With ωB97M-V//ωB97X-D3(BJ), we obtain for the gas-phase reaction e + TiCl3(NC4H8) → NC4H8⁺ + TiCl3⁻ + e (ion-pair formation, rearranged cation) (ligand: pyrrolidino) (remark: not checked against measurements; far from the other functionals) an Eth (thermochemical, 0 K) of 5.91 eV.

Calculations on sulfur on a lattice site in diamond-cubic germanium (spin state with total moment 0 μB for defect charge +2 and 1 μB for defect charge +1) with r²SCAN (remark: such barriers missed their lab check, and real ones can be far lower) yield a nonradiative electron capture barrier in the Marcus approximation, charge state +2 before capture of 2.01 eV, a hole capture barrier Eb (classical, CCD, initial charge state q = +1) of 0.00 eV and a hole capture barrier from Marcus theory (initial charge state +1) of 0.00 eV.

With r²SCAN, we obtain for an In atom (bonded to 4 O; to 5 O without the defect; 2.32 Å from the defect) at an O vacancy (charge +2; the missing O was bonded to 1 In, 1 Ga and 1 Zn; nearest metals In at 2.3 Å, Zn at 2.4 Å, Ga at 2.7 Å, Zn at 2.9 Å and Zn at 3.5 Å) in low-density amorphous InGaZnO4 (4.75 g/cm³) (remark: such values missed their lab check, which had only other elements; a learned potential made the glass; includes a lasting rearrangement of the glass) a ¹¹⁵In quadrupole coupling C_Q (eQV_zz/h) of 610 MHz and a quadrupolar asymmetry parameter ηQ of 0.21.

Calculations on the reaction [C5HF6O2]* + HfCp(NMe2)3 → NMe2* + [C5HF6O2]Hf(C5H5)(NMe2)2* (HfCp(NMe2)3 = (cyclopentadienyl)tris(dimethylamido)hafnium) at a full inhibitor layer of hexafluoroacetylacetone (enol) (bound by Hhfac + OH* → C5HO2F6* + H2O; 2.5 per nm²) on amorphous HfO2 with 6.7 OH per nm² (1.19 nm² cell, gas at 10 Pa) with transition-state theory on r²SCAN+rVV10 (remark: not checked against measurements; from a constrained structure, not a true saddle; one patch of a glass that a learned potential made; with estimated vibrations) yield an Arrhenius Ea of the reaction from the adsorbed state at 250 °C of 3.96 eV, a log10 of the frequency factor for reaction of the adsorbed molecule in s⁻¹ at 250 °C of 8.1, a decadic logarithm of the rate coefficient in s⁻¹ for reaction out of the adsorbed state at 250 °C of -30.0 and a decadic logarithm of the reaction probability per incident molecule at 250 °C of -43.1.

Calculations on the aqueous cleavage of the Ge-O bond of Ge(GeH3)3-OGeH3 (a cluster model of germanium's native oxide) by water (3 additional explicit water molecules, pure water, direct pathway without an adduct) with B3LYP-D4/C-PCM (remark: this method missed its lab check) yield a ΔG(lower → upper point) at T = 25 °C using the barrier-determining pair from ωB97M-V of 94.4 kJ/mol.

Calculations on wurtzite Al0.75Sc0.25N with In on 12.5% of the cation sites (stress-free, one quasi-random Al30Sc12In6N48 cell, lowest unconstrained path found for polarization reversal in 48 formula units) with HSE06 on r²SCAN+rVV10 geometries (remark: not checked against measurements) yield a transition-state energy for polarization switching, relative to the initial polar state of 77.4 meV per formula unit.

With rev-vdW-DF2, we obtain for an adlayer of cod on Al-terminated θ-CuAl2(001) (1.46 nm² cell, cod: 1,5-cyclooctadiene) (remark: not checked against measurements; lies above a mixture of thinner and denser layers in rev-vdW-DF2) a coverage-averaged adsorption energy at 1.4/nm², per adsorbate, negative when stable of -1.36 eV and a coverage-averaged adsorption energy at 2.1/nm², per adsorbate, negative when stable of -1.38 eV.

With r²SCAN, we obtain for a substitutional chlorine impurity at the oxygen site in beta-gallium oxide (q = +1, 3-fold coordinated O site, host O–Ga bond lengths 1.84–1.94 Å) a q_Bader(Ga) averaged over 2 atoms 3.1 Å from the defect center of 1.91 e.

Calculations on molybdenum at an interstitial site in boron carbide (B4C) (space group Cm) with r²SCAN with HSE06 band edges (remark: a lower state may be missing; less sure for a partly filled d or f shell; an unsure finite-size correction; a charge may not be stable; the host's gap may be too narrow) yield an E(1+/2+) - E_VBM of 1.46 eV and an E_CBM - E(1+/2+) of 2.34 eV.

Calculations on one Al atom on free-standing monolayer 1H-MoSe2 with one Se vacancy in the upper face with rev-vdW-DF2 on r²SCAN+rVV10 geometries (remark: the same calculation in r2SCAN+rVV10 missed its lab check) yield an E_ads at the most favorable site, referenced to the isolated atom, positive for binding of 2.73 eV, a transition-state energy for penetration relative to the free atom of 0.14 eV, a ΔE_min (ref. adatom on pristine sheet) of -1.47 eV and a saddle-point energy for permeation through the sheet, relative to an adatom on the pristine sheet of 1.40 eV.

Calculations on a rutile TiO2 supercell (8 formula units) with 6 Ge substituting for Ti (a single stress-free quasirandom cell of Imm2 symmetry, ideal rutile axes ordered so that a ≤ b) with PBEsol (remark: the same calculation in r2SCAN+rVV10 missed its lab check; undoped rutile TiO2 comes out much too soft) yield a soft-mode frequency along the a axis of 30 cm^-1, a soft-mode frequency (E ∥ b) of 30 cm^-1, a soft-mode frequency ωs in the c direction of 412 cm^-1, a proportion of the ionic dielectric response along a arising from the soft phonon of 0.84, a soft-mode share of the b-axis lattice permittivity of 0.84 and a relative weight of the soft mode in the phonon part of the permittivity (E ∥ c) of 0.89.

With HSE06, we obtain for vacancy-compensated P42/nmc HfO2 with 6.25 cation% Sr and 3.12% of the O sites empty (dopants filling adjacent cation layers in sequence, layer normal along c of the polar phase) (σ = 0, Hf30Sr2O62 supercell) (remark: not checked against measurements; the tetragonal cell is distorted, and is tetragonal only on average) an average high-frequency dielectric constant ε∞ of 4.33.

With harmonic transition-state theory on rev-vdW-DF2, we obtain for the surface reaction SiH3N(C(CH3)(NCH3))(CH3)(ads) → Me-amd(ads) + SiH3(ads) on RhSi(011) (MnP structure, Si termination, b < a < c) (Me-amd: N,N'-dimethylacetamidinate) (remark: this method missed its lab check on barriers; a lower path, on which other bonds change too, may exist; it probably has a faster way to split; only an estimate, as no saddle converged) a log10(kf/s⁻¹) at 200 °C of 7.2, a log10(kf/s⁻¹) at 300 °C of 8.2, a log10(kf/s⁻¹) at 400 °C of 8.9, a log₁₀(k_−1/s⁻¹), reverse step, per site with θ = 1 for each reacting adsorbate, T = 300 °C of -1.3 and a log10 of the reactive sticking probability at 300 °C of 0.0.

With r²SCAN+rVV10, we obtain for wurtzite AlN alloyed with La at 8.33% of the cation sites (biaxially strained (+3%) (0001) film, single Al44La4N48 SQS, coherent polarization reversal through the layered hexagonal phase) (remark: this method missed its lab check; real films switch at far lower fields) a theoretical intrinsic coercivity from the steepest slope of the polarization-reversal path, forward of 24.5 MV/cm and an intrinsic coercive field from the maximum slope of the switching path, backward of 23.9 MV/cm.

Calculations on the reaction Me-amd* → CH3NC(CH2)NCH3* + H* on Si-terminated CoSi2(111) (Me-amd: N,N'-dimethylacetamidinate) with optB88-vdW//rev-vdW-DF2 (remark: the same calculation in rev-vdW-DF2 missed its lab check) yield a reaction barrier measured from the adsorbed reactant of 0.95 eV.

Calculations on the second intermediate in the aqueous cleavage of the Si-O bond of SiF3-OB(OH)3⁻ (a cluster model of borosilicate glass) by acid hydrolysis with H3O⁺ (3 further explicit waters, etchant at 1 mol/L, associative path; at this point: adduct) with B3LYP-D4/C-PCM yield a silicon–oxygen separation along the bond to the leaving group of 1.633 Å.